Computed values

- Li₄BaAs₂ (R3̄m): DFT (PBEsol) mean electron effective mass 0.39 electron masses
- C₃₂H₃₀O₈S₂ (P1̄): HISS (remark: doubtful: the k-points may have missed a band edge, or a crossing of bands) mean electron effective mass 3.70 electron masses
- GaAgMgTe₃ (Cm): TASK (remark: doubtful) mean electron effective mass 0.29 electron masses
- Al₂CdO₄ (Imma), (001)-plane biaxial strain: +1.5%: r²SCAN+SOC mean electron effective mass 0.31 electron masses
- Ga2SiO5 (Pnma), at 6 GPa: DFT (PBEsol) mean electron effective mass 0.35 electron masses
- ZnGeO₃ ilmenite: hybrid DFT (HSE06) mean electron effective mass 0.27 electron masses
- Ca₂RbCsAs₂ (P4mm): vdW-DF3-opt1 mean electron effective mass 0.21 electron masses
- TeAsI (P2₁/m), (100)-plane biaxial strain: -1.2%: DFT-LDA mean electron effective mass 0.23 electron masses
- C₄H₃BrN₂ (P2₁/c), 1 GPa: r²SCAN+D4 mean electron effective mass 5.06 electron masses
- InGa5Al2P2As6 (Fmm2), -3% biaxial strain in the (001) plane: DFT (r2SCAN) (remark: doubtful) mean electron effective mass 0.17 electron masses
- SnSrOSe₂ (P2₁2₁2₁): hybrid DFT (HSE06) mean electron effective mass 0.28 electron masses
- chloranil (C₆Cl₄O₂), 3 GPa: HLE16 (remark: doubtful) mean electron effective mass 2.92 electron masses
- C₁₆H₃₀Si₂ (P1̄), 2 GPa: sX-LDA mean electron effective mass 2.73 electron masses
- ZrS₃ (P2₁/m): r²SCAN+D3(BJ) mean electron effective mass 0.80 electron masses
- CuC₂N₃ (Cmcm), strained +3.6% in shear between [001] and [100]: DFT (r2SCAN) mean electron effective mass 0.37 electron masses
- C₈H₂F₄Se₄ (C2/m), 4.5 GPa: r²SCAN+D3(BJ) (remark: doubtful) mean electron effective mass 1.68 electron masses